First-principles data

| Formula | Case | Theory | Remark | Result |
|---|---|---|---|---|
| bare TiN(100) | MoCl5 adsorbed on a full inhibitor layer of benzotriazole (bound by benzotriazole → C6H4N3* + ½ H2; 5.0 per nm²), 1.78 nm² cell, gas at 10 Pa | transition-state theory on optB88-vdW//r2SCAN+rVV10 | not checked against measurements; its electronic state is in doubt; the adsorbed precursor is ionized, so this holds only at about one per cell; with estimated vibrations | common logarithm of the fraction of sites occupied by the intact molecule at equilibrium at 400 °C, disregarding reactions -4.9 |
| bare Ru(0001) slab | MoCl5 adsorbed on a full inhibitor layer of trimethoxy(propyl)silane (bound by Si(nPr)(OMe)3 → SiC6H15O3* + ½ H2; 1.9 per nm²), less one molecule per cell,, cell footprint 1.57 nm², gas pressure set to 10 Pa | transition-state theory on rev-vdW-DF2//r2SCAN+rVV10 | not checked against measurements; with estimated vibrations | common logarithm of the fraction of sites occupied by the intact molecule at equilibrium at 400 °C, disregarding reactions 0.0 |
| hydroxylated monoclinic HfO2(-111), with 2.3 terminal OH and 2.3 bridging OH per nm² | tetrakis(dimethylamido)hafnium adsorbed, 1.31 nm² cell, gas at 10 Pa | transition-state theory on r2SCAN+rVV10 | not checked against measurements | common logarithm of the fraction of sites occupied by the intact molecule at equilibrium at 250 °C, disregarding reactions 0.0 |
| amorphous SiO2 with 4.1 OH per nm² | Hf(NO3)4 adsorbed on a full inhibitor layer of (dimethylamino)trimethylsilane (bound by SiMe3(NMe2) + H* → SiC3H9* + C2H7N; 2.8 per nm²), less one molecule per cell,, 1.45 nm² cell, gas at 10 Pa | transition-state theory on rev-vdW-DF2//r2SCAN+rVV10 | not checked against measurements; one patch of a glass that a learned potential made; the slab has a lower form; with estimated vibrations | common logarithm of the fraction of sites occupied by the intact molecule at equilibrium at 250 °C, disregarding reactions -8.9 |
| bare Cu(111) | bis(ethylcyclopentadienyl)ruthenium adsorbed on a full inhibitor layer of acetylacetone (enol) (bound by Hacac → C5H7O2* + ½ H2; 2.7 per nm²), less one molecule per cell,, 1.48 nm² cell, gas at 10 Pa | transition-state theory on rev-vdW-DF2//r2SCAN+rVV10 | not checked against measurements; the inhibitors move aside, over an unknown barrier; with estimated vibrations | common logarithm of the fraction of sites occupied by the intact molecule at equilibrium at 250 °C, disregarding reactions -7.7 |
| bare Mo(110) slab | bis(ethylbenzene)molybdenum adsorbed on a full inhibitor layer of acetylacetone (enol) (bound by Hacac → C5H7O2* + ½ H2; 3.3 per nm²), cell footprint 1.54 nm², gas pressure set to 10 Pa | transition-state theory on rev-vdW-DF2//r2SCAN+rVV10 | not checked against measurements; with estimated vibrations | common logarithm of the fraction of sites occupied by the intact molecule at equilibrium at 250 °C, disregarding reactions -9.2 |
| a-TiO2 (4.1 OH/nm²) | bis(ethylcyclopentadienyl)ruthenium adsorbed on a full inhibitor layer of acetylacetone (enol) (bound by Hacac + OH* → C5H7O2* + H2O; 2.0 per nm²), less one molecule per cell,, cell footprint 1.46 nm², gas pressure set to 10 Pa | transition-state theory on optB88-vdW//r2SCAN+rVV10 | not checked against measurements; one patch of a glass that a learned potential made; with estimated vibrations | common logarithm of the fraction of sites occupied by the intact molecule at equilibrium at 250 °C, disregarding reactions -3.5 |
| amorphous Si3N4 with 4.3 NH2 and 4.3 NH per nm², carrying the product of Ru(chd)(CO)3 → Ru(chd)(CO)2* + CO | H2 adsorbed, cell footprint 1.16 nm², gas pressure set to 10 Pa | transition-state theory on optB88-vdW//r2SCAN+rVV10 | not checked against measurements; one patch of a glass that a learned potential made; the slab has a lower form | common logarithm of the fraction of sites occupied by the intact molecule at equilibrium at 250 °C, disregarding reactions -6.7 |
| H-passivated Si(100)-2×1 with each dimer atom bonded to one H | MoO2Cl2 adsorbed on a full inhibitor layer of butylphosphonic acid (bound by BuPO3H2 + H* → PC4H10O3* + H2; 5.1 per nm²), less one molecule per cell,, cell footprint 1.18 nm², gas pressure set to 10 Pa | transition-state theory on optB88-vdW//r2SCAN+rVV10 | not checked against measurements; with estimated vibrations | common logarithm of the fraction of sites occupied by the intact molecule at equilibrium at 400 °C, disregarding reactions -6.7 |
| hydroxylated m-ZrO2(-111) with 4.5 × 10¹⁴ bridging OH/cm² | bis(ethylcyclopentadienyl)ruthenium adsorbed on a full inhibitor layer of aniline (bound by aniline + OH* → C6H6N* + H2O; 2.3 per nm²), cell footprint 1.33 nm², gas pressure set to 10 Pa | transition-state theory on ωB97M-V//r2SCAN+rVV10 | not checked against measurements; with estimated vibrations | common logarithm of the fraction of sites occupied by the intact molecule at equilibrium at 250 °C, disregarding reactions -3.7 |
| bare NiAl(110) | HfCl4 adsorbed on a full inhibitor layer of aniline (bound by aniline → C6H6N* + ½ H2; 4.3 per nm²), less one molecule per cell,, 0.92 nm² cell, gas at 10 Pa | transition-state theory on rev-vdW-DF2//r2SCAN+rVV10 | not checked against measurements; with estimated vibrations | common logarithm of the fraction of sites occupied by the intact molecule at equilibrium at 250 °C, disregarding reactions -8.2 |
| bare W(110) slab | MoCl5 adsorbed on a full inhibitor layer of butyltrihydroxysilane (bound by Si(nBu)(OH)3 → SiC4H11O3* + ½ H2; 5.4 per nm²), less one molecule per cell,, cell footprint 1.48 nm², gas pressure set to 10 Pa | transition-state theory on rev-vdW-DF2//r2SCAN+rVV10 | not checked against measurements; each molecule is taken to wait as the bound ion; the adsorbed precursor is ionized, so this holds only at about one per cell; the reference layer relaxed to a lower form; with estimated vibrations | common logarithm of the fraction of sites occupied by the intact molecule at equilibrium at 400 °C, disregarding reactions 0.0 |